Calculated properties

Task: estimate the DFT-HSE06 result for K2PdTe2 (Cmc21).
Answer: calculated energy band gap 1.59 eV

Task: estimate the DFT (LDA) result for tetragonal Rb$_{2}$MnI$_{4}$ (I4/mmm) (remark: not the ground state; without LO-TO splitting).
Answer: highest-frequency Γ mode without LO–TO splitting 148 cm⁻¹

Q: What does DFT-r2SCAN give for monoclinic Mn$_{2}$PdNi$_{6}$ (C2/m)?
A: The net magnetic moment μ is 1.33 μB per atom.

Task: estimate the SevenNet-0 (machine-learned potential) result for rhombohedral ordered SnS$_{0.2}$Te$_{0.8}$ (R$\bar{3}$m) (-1% biaxial strain in the (10-10) plane).
Answer: cell volume per atom 31.0 Å³ per atom